Calculated properties

We ran r2SCAN with HSE06 band edges + a polaron self-interaction correction on an In_{Zr} center in hafnium zirconate (P2_1) (an ordered alloy, in the growth that favours it most, with chemical potentials relative to the elements of -2.98 eV for In and -9.04 eV for Zr) (remark: not checked against measurements) and found that its defect formation energy at the valence band maximum (q = 0) is 1.93 eV. We ran LAK ΔSCF on r2SCAN geometries on an O atom (neighbours Ga at 1.82 Å (which has 4 O), Zn at 2.01 Å (4 O), In at 2.08 Å (4 O); 2.77 Å from the defect) at an O vacancy (charge +2; the missing O was bonded to 1 Ga and 3 Zn; nearest metals Ga at 2.1 Å, Zn at 2.2 Å, Zn at 2.3 Å, Zn at 2.7 Å and Zn at 3.2 Å) in a-InGaZnO (In:Ga:Zn = 2:1:2) (remark: not checked against measurements; a learned potential made the glass; includes a lasting rearrangement of the glass; without the cell's charged background, about 0.2 eV higher per unit of positive charge) and found that its O 1s BE shift vs. mean O BE of the defect-free film is 0.57 eV.